Computed values

Compound  Symmetry  System  Theory  Remark  A$_{iso}$(¹³C) [MHz]  ¹³C anisotropic hyperfine parameter b (A∥ = a + 2b) [MHz]
4H-SiC  P63mc  Sc on Si's site next to Sc on Si's site, 4H polytype, charge -1, spin 1/2, on the quasi-cubic site of Si and the quasi-cubic site of Si, about C1 symmetry, nucleus: C with 2 Si at 1.81 to 1.82 Å and 2 Sc at 2.09 to 2.12 Å, with the most spin  r²SCAN on HSE06 geometries  in a test radical the isotropic part was over 25% off the all-electron value  77.1  52.0